| Crystal | Case | Functional | Effective coordination number of Er | Mean bond length of Er [Å] | Effective coordination number of Hf | Mean bond length of Hf [Å] | Effective coordination number of Zr | Mean bond length of Zr [Å] |
|---|---|---|---|---|---|---|---|---|
| Er-substituted polar orthorhombic Hf₀.₅Zr₀.₅O₂ with Er on 6.25% of cation sites and 1.56% of the O sites vacant to compensate it | (001) film at 0% biaxial strain, one quasi-random Hf15Zr15Er2O63 cell | r2SCAN+rVV10 | 6.4 | 2.248 | 6.7 | 2.131 | 6.6 | 2.142 |